Calculated properties

fluorinated hexagonal (wurtzite) ZnO(10-10) with a surface F density of 11.9 nm⁻², surface O atom (bonded to 2 Zn, and to B of the adsorbate; 1.5 Å below the adsorbate-free surface's top heavy atom) beside reacted BCl3 (split into BCl2 (on O) and Cl (on Zn)), adsorbed at a surface density of 0.75 × 10¹⁴ per cm² by r2SCAN+rVV10 (remark: the surface is metastable, as it has a lower form; other products may be lower) => shortest bond length O-Zn 1.94 Å, longest bond length O-Zn 1.98 Å, bond length O-B (to the adsorbate) 1.35 Å